Crystal & Space group & System & Functional & Remark & Surface energy [J/m2] \\
\hline
In$_3$TaO$_7$(110) & C222$_1$ & - & DFT-r2SCAN & - & 0.95 \\
monoclinic VReSi4 (vanadium rhenium silicide) & C2/m, monoclinic & (110) slab & DFT-r2SCAN & - & 2.10 \\
copper(II) metavanadate (CuV$_2$O$_6$) & P$\bar{1}$ & (001)-oriented surface & r²SCAN+U+rVV10 & - & 0.27 \\
TlCd$_2$O$_2$(BO$_3$) & P2/m & (110)-oriented surface & DFT-r2SCAN & may be polar & 0.97 \\
B$_2$AsP(116) & I$\bar{4}$2d & - & DFT-r2SCAN & may be polar & 1.84 \\
HfTaN2 & P63/mmc & (10-10) surface & DFT-r2SCAN & - & 1.91 \\
BeAl$_2$SnN$_4$(110) & I$\bar{4}$2m & - & DFT-r2SCAN & - & 2.22 \\
Sc$_6$O$_5$F$_8$(40$\bar{1}$) & Cm & - & r²SCAN+rVV10 & - & 0.54 \\
In$_2$Ti$_6$N$_7$(0001) & P$\bar{3}$m1 & - & DFT-r2SCAN & - & 0.34 \\
ordered Cs$_{1.5}$Li$_{0.5}$Ge$_2$O$_5$(001) & P$\bar{4}$2$_1$m & another cut & DFT-r2SCAN & may be polar & 0.51 \\
ordered Ga$_{0.5}$Al$_{0.5}$N(10$\bar{1}$0) & P3m1 & - & r²SCAN+rVV10 & - & 2.33 \\
LiPb3SiSe4I3 & P63 & (12-30) surface & DFT-r2SCAN & perhaps lowered by a distortion & 0.23 \\
Li$_2$PtSi$_3$(10$\bar{1}$1) & P6$_3$/mmc & - & DFT-r2SCAN & - & 1.15 \\
Mg2GeO4 & P4122 & (103) surface & DFT-r2SCAN & may be polar & 1.64 \\
TmPtAs(10$\bar{1}$1) & P$\bar{6}$m2 & - & DFT-r2SCAN & - & 1.01 \\
Nb$_7$Mo$_4$ReO$_{32}$(100) & P1 & - & DFT-r2SCAN & may be polar & 0.70 \\
sodium yttrium sulfide (NaYS$_2$) & R$\bar{3}$m & (10$\bar{1}$4)-oriented surface & r²SCAN+rVV10 & - & 0.63 \\
Ba$_2$PtH$_4$(010) & Pbcm & - & DFT-r2SCAN & - & 0.50 \\
ordered In$_{0.5}$Ga$_{0.5}$As(331) & F$\bar{4}$3m & - & r²SCAN+rVV10 & may be polar & 0.89 \\
ScTi$_5$N$_4$(1$\bar{1}$1) & P$\bar{1}$ & - & DFT-r2SCAN & - & 2.40 \\
silicon(IV) sulfide (SiS$_2$) & P4$_2$/nmc & (001)-oriented surface & r²SCAN+rVV10 & - & 0.15 \\
Ta$_3$Au$_4$(001) & P4/nmm & - & DFT-r2SCAN & - & 1.14 \\
Dy$_{31}$SbO$_{48}$(02$\bar{2}$1) & R3 & - & DFT-r2SCAN & - & 1.05 \\
Cs2Pt(CN)4 & I4/mcm & (111) surface & DFT-r2SCAN & - & 0.13 \\